Computed values

Ga4Ge3O24PbSb4 (Pmm2) by DFT-HSE06 -> computed band-gap energy 2.78 eV